Crystal & System & Functional & Remark & Energy difference ΔE with respect to F at the surface adsorption site [eV] \\
\hline
F at a subsurface interstitial site of Si-terminated NiSi$_2$(111) & the most weakly bound atom of an adsorbed layer of 9.8 F atoms/nm² (5 per cell), with the others left on the surface, most stable site up to 2.58 Å deep & BEEF-vdW on rescaled rev-vdW-DF2 geometries & the same calculation in rev-vdW-DF2 missed its lab check on pure metals; reference state: metastable, as a structure with another adatom moved lies lower & 2.23 \\
subsurface F interstitial in CoSi(100) (Co/Si termination) & 1.3 F atoms/nm², most stable site up to 2.15 Å deep & rev-vdW-DF2 & this method missed its lab check on pure metals & 4.94 \\
subsurface interstitial F under the Si-terminated tetragonal MoSi2(112) surface & the most weakly bound atom of an adsorbed layer of 9.7 F atoms/nm² (8 per cell), with the others left on the surface, most stable site 2.15 to 4.3 Å deep & rev-vdW-DF2 & this method missed its lab check on pure metals; a whole plane shifted sideways, so it may depend on the slab's size & 5.78 \\